Calculated properties

Crystal & Space group & lab value & Functional & Result \\
\hline
TeO$_2$ & Fdd2 & TeO2 (P41212): cohesive energy 3.57 eV per atom (heats of formation); TeO2 (α (paratellurite), P41212): density 6 g/cm³ (single crystal) & r2SCAN+rVV10 & ρ 5.74 g/cc; decomposition energy (negative if stable) 21 meV per atom; cohesive energy (E$_{coh}$) 3.83 eV atom⁻¹ \\
Y$_2$PdAl & Fm$\bar{3}$m & - & DFT-PBEsol & ρ 5.84 g/cc; density of states at the Fermi energy 0.77 per eV per atom \\
Ca$_2$PdBN$_2$ & P4/mmm & - & DFT-r2SCAN & ρ 4.28 g/cc; decomposition energy (negative if stable) 279 meV per atom; cohesive energy (E$_{coh}$) 4.93 eV atom⁻¹; density of states at the Fermi energy 0.35 per eV per atom \\
Ca$_2$HgGa & Fm$\bar{3}$m & - & DFT-r2SCAN & ρ 5.71 g/cc; decomposition energy (negative if stable) 26 meV per atom; cohesive energy (E$_{coh}$) 2.41 eV atom⁻¹; density of states at the Fermi energy 0.54 per eV per atom \\
CuInSi$_2$P$_4$ & I$\bar{4}$ & - & DFT-r2SCAN & ρ 3.81 g/cc; decomposition energy (negative if stable) -5 meV per atom; cohesive energy (E$_{coh}$) 3.95 eV atom⁻¹ \\
ZnTi(BO$_3$)$_2$ & R$\bar{3}$ & - & r2SCAN+rVV10 & ρ 4.25 g/cc; decomposition energy (negative if stable) 32 meV per atom; cohesive energy (E$_{coh}$) 6.29 eV atom⁻¹ \\
PaNi & Cmcm & - & DFT-PBEsol & ρ 13.57 g/cc; density of states at the Fermi energy 1.06 per eV per atom \\
TcPtB & P$\bar{3}$m1 & - & DFT-PBEsol & ρ 14.24 g/cc; density of states at the Fermi energy 0.88 per eV per atom \\
Dy2MgO2Cl4 & P-3m1 & - & r2SCAN+rVV10 & ρ 4.76 g/cc; decomposition energy (negative if stable) 13 meV per atom \\
LaRu4Ir4Ga8 & I4/mmm & - & DFT-r2SCAN & ρ 11.98 g/cc; decomposition energy (negative if stable) 38 meV per atom; cohesive energy (E$_{coh}$) 5.22 eV atom⁻¹; density of states at the Fermi energy 0.50 per eV per atom \\
Na2WO4 & Fddd & - & DFT-r2SCAN & ρ 4.62 g/cc; decomposition energy (negative if stable) 46 meV per atom; cohesive energy (E$_{coh}$) 5.36 eV atom⁻¹ \\
Lu$_3$InGe$_4$O$_{14}$ & R$\bar{3}$m & - & DFT-r2SCAN & ρ 8.14 g/cc; decomposition energy (negative if stable) 5 meV per atom; cohesive energy (E$_{coh}$) 5.79 eV atom⁻¹ \\